First-principles data

MoReTe₄, two-dimensional structure, +2.4% uniaxial strain along the shortest lattice vector | DFT-PBEsol | N(E) within ~0.2 eV of EF 0.393 states/eV per atom | E(ε) − E(0) 5.038 meV per atom | σ2D (uniaxial, tensile positive) 1.976 N/m
O₄SiTi [F4̄3m] | DFT-PBE (remark: doubtful: it includes the strain energy of another functional's geometry) | formation energy -2.84 eV/atom
BiO₃Ti [R3m] | r²SCAN+rVV10 | mean atomic volume 12.5 Å3/atom
Na2LaYO4 [C2/m], -3% uniaxial strain along [100] | GW (G0W0 from PBE) | calculated lowest direct band-gap energy E_dir 5.845 eV
AgAuIn₂Pt₄ [P4/mmm] | PET-OMat-S (machine-learned potential) | bulk elastic modulus 158 GPa
Hg₂O [Pn3̄m], keeping the Ag₂O lattice | DFT-PBEsol | N(E) within ~0.2 eV of EF 0.394 states/eV per atom
GeSi₉ [Cm] | DFT-r2SCAN | electron effective mass 0.26 m_0
ilmenite (FeO₃Ti) | DFT-r2SCAN | calculated electronic band gap 0.00 eV